gas-phase dissociative ionization e⁻ + tBuNH2 → CH3C(CH2)(CH3)NH2⁺ (rearranged) + H + 2 e⁻, parent molecule: tert-butylamine
functional: r²SCAN-D4//ωB97X-D3(BJ)
thermochemical threshold E_th(0 K): 9.04 eV

gas-phase ion-pair formation e⁻ + AgCl(PMe3) → Ag(PMe3)⁺ + Cl⁻ + e⁻
functional: B2GP-PLYP-D3(BJ)//ωB97X-D3(BJ)
remark: not checked against measurements
thermochemical threshold E_th(0 K): 6.12 eV

H⁻ formation from gaseous GaH2F by electron-induced ion-pair dissociation, leaving GaHF⁺
functional: r²SCAN-D4//ωB97X-D3(BJ)
remark: not checked against measurements
thermochemical threshold E_th(0 K): 10.61 eV

gas-phase dissociative ionization e⁻ + Mg(NH2)(OtBu) → Mg(OtBu)⁺ (rearranged) + NH2 + 2 e⁻
functional: r²SCAN-D4//ωB97X-D3(BJ)
remark: not checked against measurements
thermochemical threshold E_th(0 K): 10.38 eV

the gas-phase dissociative ionization e⁻ + SnFI → SnF + I⁺ + 2 e⁻
functional: ωB97M-V//ωB97X-D3(BJ)
remark: not checked against measurements
thermochemical threshold E_th(0 K): 13.00 eV

the gas-phase dissociative electron attachment e⁻ + TaCl3Br2 → TaCl3Br + Br⁻
functional: B2GP-PLYP-D3(BJ)//ωB97X-D3(BJ)
remark: not checked against measurements
thermochemical threshold E_th(0 K): -0.14 eV

the gas-phase dissociative ionization e⁻ + Ir(EtCp)(CO) → Ir(CO) + EtCp⁺ + 2 e⁻
functional: PBE0-D3(BJ)//ωB97X-D3(BJ)
remark: not checked against measurements; a ground state's spin is unsure
thermochemical threshold E_th(0 K): 11.06 eV

AsO2⁺ formation from gas-phase AsO2H (e⁻ + AsO2H → AsO2⁺ + H + 2e⁻)
functional: B2GP-PLYP-D3(BJ)//ωB97X-D3(BJ)
remark: not checked against measurements
thermochemical threshold E_th(0 K): 13.13 eV

dissociative attachment process e + CrO(OH) → O⁻ + Cr(OH) in the gas phase
functional: ωB97M-V//ωB97X-D3(BJ)
remark: not checked against measurements; unsure, as CCSD(T) disagrees
thermochemical threshold E_th(0 K): 3.62 eV

the gas-phase dissociative ionization e⁻ + ZnMe2(PH3) → ZnMe2 + PH3⁺ + 2 e⁻
functional: PBE0-D3(BJ)//ωB97X-D3(BJ)
remark: not checked against measurements
thermochemical threshold E_th(0 K): 9.81 eV

gas-phase dissociative electron attachment e⁻ + CoCp(CO)(PH3) → CoCp(CO)⁻ + PH3
functional: PBE0-D3(BJ)//ωB97X-D3(BJ)
remark: not checked against measurements; the double hybrid and the other functionals disagree
thermochemical threshold E_th(0 K): 0.01 eV

O⁻ formation from gaseous NbO(NH2)2 by electron-induced ion-pair dissociation, leaving Nb(NH2)2⁺
functional: CCSD(T)//ωB97X-D3(BJ)
remark: not checked against measurements; some of this molecule's thresholds have a large triples correction
thermochemical threshold E_th(0 K): 12.96 eV

SiCl2(O2CH)⁺ formation from gas-phase SiCl3(O2CH) (e⁻ + SiCl3(O2CH) → SiCl2(O2CH)⁺ + Cl + 2e⁻)
functional: r²SCAN-D4//ωB97X-D3(BJ)
remark: not checked against measurements
thermochemical threshold E_th(0 K): 11.45 eV

the gas-phase dissociative electron attachment e⁻ + PHCl2 → PCl2 + H⁻
functional: B2GP-PLYP-D3(BJ)//ωB97X-D3(BJ)
remark: not checked against measurements
thermochemical threshold E_th(0 K): 2.44 eV

electron-impact polar dissociation of C(OH) gas to OH⁻ + C⁺
functional: CCSD(T)//ωB97X-D3(BJ)
remark: not checked against measurements
thermochemical threshold E_th(0 K): 14.86 eV

gas-phase dissociative ionization e⁻ + HfCp2Br2 → HfCp2Br⁺ + Br + 2 e⁻
functional: PBE0-D3(BJ)//ωB97X-D3(BJ)
remark: not checked against measurements
thermochemical threshold E_th(0 K): 9.84 eV